Calculated properties

Compound	Case	Functional	Remark	Quadrupole coupling C_Q of ¹⁷O [MHz]
amorphous InGaZnO4 with a low mass density of 5.24 g cm⁻³	O atom (bonded to 2 In and 2 Ga at 1.84 to 2.44 Å), pristine, quenched model 8	LAK on r2SCAN geometries	such values missed their lab check; a learned potential made the glass	3.43